DFT results

clean W(110), HfCl4 adsorbed on a full inhibitor layer of diethyl sulfide (bound by Et2S → C2H5S* + C2H5*; 2.7 per nm²), less one molecule per cell,, in-plane cell area 1.48 nm² by transition-state theory on r2SCAN+rVV10 (remark: not checked against measurements; with estimated vibrations) => Arrhenius activation energy of molecular desorption (250 °C) 2.34 eV, log10 of the prefactor of molecular desorption in s⁻¹ (250 °C) 18.3, log10 of the rate constant of molecular desorption in s⁻¹ (150 °C) -9.5, log10 of the rate constant of molecular desorption in s⁻¹ (250 °C) -4.2, log10 of the rate constant of molecular desorption in s⁻¹ (350 °C) -0.6
bare Mo(110), MoO2Cl2 adsorbed on a full inhibitor layer of isopropanol (bound by iPrOH → C3H7O* + ½ H2; 3.9 per nm²), 1.54 nm² cell by transition-state theory on r2SCAN+rVV10 (remark: not checked against measurements; with estimated vibrations) => Arrhenius activation energy of molecular desorption (400 °C) 1.04 eV, log10 of the prefactor of molecular desorption in s⁻¹ (400 °C) 18.2, log10 of the rate constant of molecular desorption in s⁻¹ (250 °C) 8.1, log10 of the rate constant of molecular desorption in s⁻¹ (400 °C) 10.4, log10 of the rate constant of molecular desorption in s⁻¹ (550 °C) 11.8
NH<sub>2</sub>/NH-terminated amorphous Si<sub>3</sub>N<sub>4</sub> (4.3 NH<sub>2</sub>/nm², 4.3 NH/nm²), Hf(NO3)4 adsorbed on a full inhibitor layer of acetylacetone (enol) (bound by Hacac + NH2* → C5H7O2* + NH3; 3.4 per nm²), in-plane cell area 1.16 nm² by transition-state theory on ωB97M-V//r2SCAN+rVV10 (remark: not checked against measurements; one patch of a glass that a learned potential made; the slab has a lower form; with estimated vibrations) => Arrhenius activation energy of molecular desorption (250 °C) 1.53 eV, log10 of the rate constant of molecular desorption in s⁻¹ (150 °C) 2.3, log10 of the rate constant of molecular desorption in s⁻¹ (250 °C) 5.8, log10 of the rate constant of molecular desorption in s⁻¹ (350 °C) 8.2
methylated amorphous SiO<sub>2</sub> as a model for SiOCH, with 2.8 Si–CH<sub>3</sub> nm⁻² and 1.4 OH nm⁻², bis(ethylcyclopentadienyl)ruthenium adsorbed on a full inhibitor layer of (tert-butyl)(dimethylamino)dimethylsilane (bound by SiMe2(tBu)(NMe2) + H* → SiC6H15* + C2H7N; 0.7 per nm²), in-plane cell area 1.45 nm² by transition-state theory on r2SCAN+rVV10 (remark: not checked against measurements; one patch of a glass that a learned potential made; the slab may have a lower form; with estimated vibrations) => Arrhenius activation energy of molecular desorption (250 °C) 0.70 eV, log10 of the prefactor of molecular desorption in s⁻¹ (250 °C) 18.2, log10 of the rate constant of molecular desorption in s⁻¹ (150 °C) 9.9, log10 of the rate constant of molecular desorption in s⁻¹ (250 °C) 11.5, log10 of the rate constant of molecular desorption in s⁻¹ (350 °C) 12.6
amorphous Al<sub>2</sub>O<sub>3</sub> surface bearing 7.2 OH groups per nm², Mo(CO)6 adsorbed on a full inhibitor layer of trichloro(propyl)silane (bound by Si(nPr)Cl3 + H* → SiC3H7Cl2* + HCl; 2.7 per nm²), in-plane cell area 1.11 nm² by transition-state theory on rev-vdW-DF2//r2SCAN+rVV10 (remark: not checked against measurements; one patch of a glass that a learned potential made; the slab has a lower form; with estimated vibrations) => Arrhenius activation energy of molecular desorption (250 °C) 0.49 eV, log10 of the rate constant of molecular desorption in s⁻¹ (150 °C) 10.5, log10 of the rate constant of molecular desorption in s⁻¹ (250 °C) 11.7, log10 of the rate constant of molecular desorption in s⁻¹ (350 °C) 12.4
bare Ru(0001), H2O adsorbed on a full inhibitor layer of butylamine (bound by BuNH2 → C4H10N* + ½ H2; 2.5 per nm²), 1.57 nm² cell by transition-state theory on r2SCAN+rVV10 (remark: this method missed its lab check on layers' densities and losses) => Arrhenius activation energy of molecular desorption (250 °C) 0.57 eV, log10 of the prefactor of molecular desorption in s⁻¹ (250 °C) 15.0, log10 of the rate constant of molecular desorption in s⁻¹ (150 °C) 8.2, log10 of the rate constant of molecular desorption in s⁻¹ (250 °C) 9.5, log10 of the rate constant of molecular desorption in s⁻¹ (350 °C) 10.4, log10 of the rate constant of molecular desorption in s⁻¹ (450 °C) 11.0
amorphous WO<sub>3</sub> surface bearing 4.1 OH groups per square nanometer, a model of the native oxide on W metal, Mo(C6H6)2 adsorbed, in-plane cell area 1.46 nm² by transition-state theory on r2SCAN+rVV10 (remark: not checked against measurements; a structure isn't fully relaxed; an electron probably moves on adsorption; may be too low, as electrons probably enter the slab's coarsely sampled conduction band; one patch of a glass that a learned potential made; the adsorbed molecule is an ion) => Arrhenius activation energy of molecular desorption (250 °C) 1.34 eV, log10 of the prefactor of molecular desorption in s⁻¹ (250 °C) 16.5, log10 of the rate constant of molecular desorption in s⁻¹ (150 °C) 0.5, log10 of the rate constant of molecular desorption in s⁻¹ (250 °C) 3.6, log10 of the rate constant of molecular desorption in s⁻¹ (350 °C) 5.6, log10 of the rate constant of molecular desorption in s⁻¹ (450 °C) 7.1
amorphous Ta<sub>2</sub>O<sub>5</sub> surface bearing 4.7 OH groups per nm², tricarbonyl(trimethylenemethane)ruthenium adsorbed on a full inhibitor layer of acetic acid (bound by AcOH + OH* → C2H3O2* + H2O; 3.9 per nm²), less one molecule per cell,, in-plane cell area 1.27 nm² by transition-state theory on optB88-vdW//r2SCAN+rVV10 (remark: not checked against measurements; one patch of a glass that a learned potential made; the slab has a lower form; with estimated vibrations) => Arrhenius activation energy of molecular desorption (250 °C) 1.27 eV, log10 of the rate constant of molecular desorption in s⁻¹ (150 °C) 2.4, log10 of the rate constant of molecular desorption in s⁻¹ (250 °C) 5.3, log10 of the rate constant of molecular desorption in s⁻¹ (350 °C) 7.3
amorphous TiO<sub>2</sub> surface bearing 4.1 OH groups per nm², tricarbonyl(trimethylenemethane)ruthenium adsorbed on a full inhibitor layer of bis(dimethylamino)dimethylsilane (bound by SiMe2(NMe2)2 + H* → SiC4H12N* + C2H7N; 2.0 per nm²), in-plane cell area 1.46 nm² by transition-state theory on r2SCAN+rVV10 (remark: not checked against measurements; one patch of a glass that a learned potential made; with estimated vibrations) => Arrhenius activation energy of molecular desorption (250 °C) 0.50 eV, log10 of the prefactor of molecular desorption in s⁻¹ (250 °C) 17.6, log10 of the rate constant of molecular desorption in s⁻¹ (150 °C) 11.5, log10 of the rate constant of molecular desorption in s⁻¹ (250 °C) 12.7
bare TiN(100) surface, MoO2Cl2 adsorbed on a full inhibitor layer of acetylacetone (enol) (bound by Hacac → C5H7O2* + ½ H2; 3.4 per nm²), in-plane cell area 1.78 nm² by transition-state theory on r2SCAN+rVV10 (remark: not checked against measurements; the adsorbed precursor is ionized, so this holds only at about one per cell; with estimated vibrations) => Arrhenius activation energy of molecular desorption (400 °C) 0.95 eV, log10 of the prefactor of molecular desorption in s⁻¹ (400 °C) 16.4, log10 of the rate constant of molecular desorption in s⁻¹ (250 °C) 7.3, log10 of the rate constant of molecular desorption in s⁻¹ (400 °C) 9.3, log10 of the rate constant of molecular desorption in s⁻¹ (550 °C) 10.6
amorphous HfO2 with 6.7 OH per nm², methoxo(methyl)bis(methylcyclopentadienyl)hafnium adsorbed on a full inhibitor layer of aniline (bound by aniline + OH* → C6H6N* + H2O; 4.2 per nm²), 1.19 nm² cell by transition-state theory on r2SCAN+rVV10 (remark: not checked against measurements; one patch of a glass that a learned potential made; with estimated vibrations) => Arrhenius activation energy of molecular desorption (250 °C) 0.69 eV, log10 of the prefactor of molecular desorption in s⁻¹ (250 °C) 18.8, log10 of the rate constant of molecular desorption in s⁻¹ (150 °C) 10.5, log10 of the rate constant of molecular desorption in s⁻¹ (250 °C) 12.1
clean C54-TiSi<sub>2</sub>(001), tricarbonyl(trimethylenemethane)ruthenium adsorbed on a full inhibitor layer of 3-hexyne (bound by hexyne → C6H9* + H*; 2.6 per nm²), less one molecule per cell,, in-plane cell area 1.57 nm² by transition-state theory on r2SCAN+rVV10 (remark: not checked against measurements; the slab has a lower form; with estimated vibrations) => Arrhenius activation energy of molecular desorption (250 °C) 1.01 eV, log10 of the prefactor of molecular desorption in s⁻¹ (250 °C) 19.2, log10 of the rate constant of molecular desorption in s⁻¹ (150 °C) 7.2, log10 of the rate constant of molecular desorption in s⁻¹ (250 °C) 9.5, log10 of the rate constant of molecular desorption in s⁻¹ (350 °C) 11.0